Calculated properties

Pd<sub>2</sub>Au<sub>3</sub>AgIn<sub>3</sub> in P-62m, no. 189, at a pressure of 5 GPa by DFT (r2SCAN) → lattice constant a 7.831 Å, lattice constant c 2.966 Å, density 13.24 g/cm³, mean distance to the nearest neighbour 2.799 Å, shortest distance from Ag to its first shell of neighbours 2.766 Å, longest distance from Ag to its first shell of neighbours 2.966 Å
Nb3WFe2 in P4/mmm by DFT-PBEsol → density of states within about 0.2 eV of the Fermi level 0.915 states/eV per atom, spin polarisation near the Fermi level 27.14 %, largest spin moment on one atom 1.115 μB
C8H6Se2 in P21/c by r²SCAN+D3(BJ) → formation energy 0.10 eV/atom
Pd4Cu3Sn2 in C2/m, +2% biaxial strain in the (100) plane, other dimensions held by DFT (r2SCAN) → calculated band gap 0.00 eV
Hf<sub>2</sub>SnSe<sub>6</sub> in P-31m, no. 162 by PET-OMat-S+D3(BJ) (machine-learned potential) → elastic constant C44 13.97 GPa, Poisson's ratio (Hill average) 0.260
CoNi<sub>8</sub>CuSn<sub>2</sub> in P3m1, no. 156 by MACE-MPA-0 (machine-learned potential) → elastic constant C11 268.7 GPa, elastic constant C12 128.7 GPa, elastic constant C13 106.0 GPa, elastic constant C33 256.6 GPa, elastic constant C44 23.16 GPa
MoCoNi<sub>2</sub>Si<sub>5</sub> in Imm2, no. 44, +1% biaxial strain parallel to (100) by PET-OMat-S (machine-learned potential) → volume 13.8 Å³/atom
RuIrCuZn in F-43m, no. 216 by PET-OMat-S (machine-learned potential) → volume 13.8 Å³/atom
Ca<sub>2</sub>InGaN<sub>2</sub> in P4mm, no. 99 by DFT-PBEsol → density of states within about 0.2 eV of the Fermi level 0.140 states/eV per atom
AuPd3 in Cmmm, at 4.5 GPa by optB88-vdW → volume 15.7 Å³/atom
Ta<sub>2</sub>W<sub>2</sub>Co in I4/mmm, no. 139, lattice fixed to that of Ta<sub>2</sub>W<sub>2</sub>Ru by DFT (LDA) → magnetic moment 0.00 μB/atom
Y2Pt2In in P4/mbm, +3% biaxial strain in the (001) plane, other dimensions held by HSE12s+SOC → calculated band gap 0.00 eV